Calculated properties

BiPdBaSb (P2_1/m, monoclinic), neutral palladium-site vacancy (VPd), 32-atom cell, from the pure elements / PBEsol / E_form: 1.02 eV
Zn2Cd3Mg3Se8 (P-4, tetragonal), neutral cadmium-site vacancy (VCd) (site 2 of 2), 32-atom cell, from the pure elements / PBEsol (remark: doubtful) / E_form: 3.50 eV
Pd2GdO4 (I4_1/a, tetragonal), neutral boron in an interstitial position (B(i)), 28-atom cell, from the pure elements / BEEF-vdW (remark: doubtful: it includes the strain energy of another functional's geometry) / E_form: -1.26 eV
Ta2ThO7 (P-1, triclinic), neutral thorium-site vacancy (VTh), 40-atom cell, from the pure elements / r²SCAN+D3(BJ)-ATM (remark: doubtful: it includes the strain energy of another functional's geometry) / E_form: 18.33 eV
ZnCdGeO4 (Cmcm, orthorhombic), neutral zinc-site vacancy (VZn), 28-atom cell, from the pure elements / HSE06 / E_form: 6.74 eV
Zr2MoB6 (P6/mmm), neutral B vacancy, 27-atom cell, from the pure elements / LAK (remark: doubtful: it includes the strain energy of another functional's geometry) / E_form: 1.77 eV
MoHfN2 (P-6m2, hexagonal), neutral boron in an interstitial position (B(i)), 32-atom cell, from the pure elements / r2SCAN / E_form: 1.07 eV
Ca2LaSe3 (P-3m1), neutral La-on-Ca antisite, 24-atom cell, from the pure elements / r2SCAN / E_form: 0.08 eV
AlCr2VB4 (Pmmm, orthorhombic), neutral nitrogen in an interstitial position (N(i)), 32-atom cell, from the pure elements / r2SCAN / E_form: 0.35 eV
AlGaAsSb (R3m, rhombohedral), neutral antimony interstitial (Sb(i)), 32-atom cell, from the pure elements / r2SCAN (remark: doubtful) / E_form: 3.60 eV
RhZr6Sb2 (P31m, trigonal), neutral rhodium interstitial (Rh(i)), 27-atom cell, from the pure elements / HSE06 (remark: doubtful: it includes the strain energy of another functional's geometry) / E_form: 1.10 eV
CuIrLa2Mg4 (Amm2, orthorhombic), neutral oxygen in an interstitial position (O(i)), 24-atom cell, from the pure elements / r2SCAN / E_form: -5.01 eV
AlCu9NiRu (P3m1, trigonal), neutral copper-site vacancy (VCu) (next to 3 Al, 10 Cu and 1 Ru), 36-atom cell, from the pure elements / PBEsol / E_form: 0.83 eV
Hf3Zr4N7 (C2/m), neutral H interstitial, 42-atom cell, from the pure elements / HSE06 (remark: doubtful: it includes the strain energy of another functional's geometry) / E_form: 1.31 eV
Cs2Sn2O3 (R-3m), neutral O vacancy, 28-atom cell, from the pure elements / MACE-MPA-0 (machine-learned potential) / E_form: 3.93 eV
CuRb2F5 (P4/mmm, tetragonal), neutral rubidium-site vacancy (VRb), 32-atom cell, from the pure elements / r²SCAN+D3(BJ)-ATM / E_form: 6.94 eV
PbRhZrLi (F-43m, cubic), neutral lead-site vacancy (VPb), 32-atom cell, from the pure elements / LDA / E_form: 4.29 eV
ZnCd5S3Te3 (Cm, monoclinic), neutral cadmium interstitial (Cd(i)), 36-atom cell, from the pure elements / LDA (remark: doubtful: it includes the strain energy of another functional's geometry) / E_form: 1.47 eV
Al2Si2O7 (P2_1/c, monoclinic), neutral aluminum-site vacancy (VAl), 44-atom cell, from the pure elements / LDA (remark: doubtful: it includes the strain energy of another functional's geometry) / E_form: 13.22 eV
Cd3Hg2ZnTe6 (P1), neutral Zn-on-Cd antisite (site 2 of 3), 36-atom cell, from the pure elements / MS1 (remark: doubtful: it includes the strain energy of another functional's geometry) / E_form: -0.01 eV
ScBaAsO5 (C2/c, monoclinic), neutral scandium-site vacancy (VSc), 32-atom cell, from the pure elements / PBEsol / E_form: 12.54 eV
Zn5CdMg2O8 (R3m, rhombohedral), neutral cadmium interstitial (Cd(i)), 48-atom cell, from the pure elements / r2SCAN / E_form: 3.40 eV
In3SbSe2 (I4/mmm, tetragonal), neutral indium-on-selenium antisite defect (InSe), 30-atom cell, from the pure elements / HSE06 (remark: doubtful: it includes the strain energy of another functional's geometry) / E_form: 1.31 eV
SiTe2 (C2/c, monoclinic), neutral silicon interstitial (Si(i)), 36-atom cell, Te-rich / rVV10 / E_form: 1.28 eV